Computed values

| Formula | Space group | Functional | Lowest zone-center optical phonon frequency (negative if imaginary) [1/cm] |
|---|---|---|---|
| Sn3N4 | P31c | DFT (PBEsol) | 57.05 |